Calculated properties

Within r2SCAN on HSE06 geometries, Hf on Si's site next to Mg on Si's site in alpha-quartz SiO2 in P3221 (charge -1, spin 1/2, about C1 symmetry, nucleus: Hf with 5 O at 1.92 to 2.39 Å, part of the defect, 2.01 Å from the atom with the most spin) (remark: HSE06, which gave the structure, may spread the hole too far; the isotropic part lacks core polarization) is found to have an isotropic ¹⁷⁷Hf hyperfine coupling a of -16.7 MHz and an axial ¹⁷⁷Hf hyperfine coupling b (A∥ = a + 2b) of 5.64 MHz.
K on Zn's site in wurtzite ZnO in P63mc (charge 0, spin 1/2, about Cs symmetry, nucleus: O with 4 Zn at 1.93 to 1.99 Å, 2.85 Å from the atom with the most spin, mean of 2 alike) was studied in HSE06, where its net p spin on the atom (in its PAW sphere) equals 0.038 electrons.
Zn on Al's site next to Zr on Al's site in alpha-Al2O3 in R-3c (charge +1, spin 1/2, about C1 symmetry, nucleus: Al with 6 O at 1.85 to 2.02 Å, 2.02 Å from the atom with the most spin) was studied in PBEsol on HSE06 geometries (remark: the isotropic part lacks core polarization), where its isotropic ²⁷Al hyperfine coupling a equals -7.81 MHz and its axial ²⁷Al hyperfine coupling b (A∥ = a + 2b) equals 0.49 MHz.
a 5-atom Mg cluster on hydroxylated monoclinic HfO2(-111), with 2.3 terminal OH and 2.3 bridging OH per nm² (lowest form found, unreacted with the surface) was studied in r2SCAN+rVV10 (remark: this method missed its lab check), where its binding energy per atom against isolated adatoms (positive if bound) equals 0.35 eV, its energy per atom relative to the bulk metal equals 0.62 eV, its binding energy per atom against free atoms (positive if bound) equals 1.20 eV and its energy to split into adsorbed clusters of 3 and 2 atoms equals 0.10 eV.
Within optB88-vdW//rev-vdW-DF2, the reaction HCOOH* → COOH* + H* on Rh(211) precovered with 1.7 (EtCp) per nm² (1.78 nm² cell) (remark: the same calculation in rev-vdW-DF2 missed its lab check on clean surfaces' barriers; any barrier to entering the layer is left out) is found to have an energy of the transition state relative to the gas-phase reactant of -0.82 eV.
Within r²SCAN, hcp Ru (10-11)[1-210] symmetric tilt grain boundary containing Ar (0.66 nm² per solute atom) (remark: only its sign was checked against measurements) is found to have a Rice-Wang change in the work of separation per solute atom (negative if embrittling) (solute at its most stable site on either fracture surface) of -8.11 eV and a change in the work of separation per area (solute at its most stable site on either fracture surface) of -1.98 J/m².
The band of the C-H stretch of CH bonded to three Si (one mode per cell) at the reacting site before the step Cl* + H* → HCl(g) (at the two atoms of one dimer (Si-Cl and C-H)) on otherwise pristine 2×1-reconstructed silicon (001) surface (simulation cell of 2.4 nm²) was studied in rev-vdW-DF2, where its mean length of the stretching bonds equals 1.110 Å.
Within DD-r2SCAN, the (Mg_Hf–Va_O) defect complex in ordered Hf0.5Zr0.5O2 in #7 (O site, 2 Hf + 1 Zr neighbours at a mean 2.11 Å, net moment 0 μB at charge 0 and 1 μB at charge -1) is found to have a mass-weighted displacement ΔQ between the charge states (0/-1) of 2.93 amu^½ Å and a largest displacement of an atom between the charge states (0/-1) of 0.24 Å.
the Al(CH3CH(CH2)CH3)3I* → Al(CH3CH(CH2)CH3)2I* + CH3CH(CH2)CH3* step on Al-terminated ZrAl3(110) in the D0₂₃ (tI16) structure was studied in harmonic transition-state theory on RPBE//rev-vdW-DF2 (remark: an earlier saddle may be higher; the saddle is mainly another motion than the bond's breaking), where its log10 of the backward rate constant in s⁻¹ (300 °C, per site at unit coverages) equals 0.6.
Within optB88-vdW//rev-vdW-DF2, cyclo[CH2CH2CH2CHCH] adsorbed on Ir(100) (remark: the same calculation in rev-vdW-DF2 missed its lab check) is found to have an adsorption energy (negative if bound) of -1.79 eV and a formation energy (against CH4(g) and H2(g)) of 3.02 eV.
Al on Si's site next to B on Si's site in 4H-SiC in P63mc (4H polytype, charge -1, spin 1/2, on the hexagonal site of Si and the quasi-cubic site of Si, about Cs symmetry) was studied in HSE06, where its net spin on all the Al atoms equals 0.01 electrons, its net spin on all the B atoms equals 0.01 electrons, its net spin on all the C atoms equals 0.94 electrons and its net spin on all the Si atoms equals 0.05 electrons.
The reaction SnCl4(g) → SnCl3* + Cl* (dissociative adsorption; SnCl3 goes to the Ge rest atom and Cl to the Ge adatom) at an adatom and the nearest rest atom (bare Ge and bare Ge) on 2×2 adatom structure of clean Ge(111) (surface supercell of 1.66 nm²) was studied in transition-state theory on r2SCAN+rVV10 (remark: this method missed its lab check on barriers), where its log10 of the rate constant of crossing the barrier in s⁻¹ (from the adsorbed state, 300 °C) equals 11.7, its log10 of the rate constant of crossing the barrier in s⁻¹ (from the adsorbed state, 400 °C) equals 11.8 and its log10 of the rate constant of crossing the barrier in s⁻¹ (from the adsorbed state, 500 °C) equals 11.8.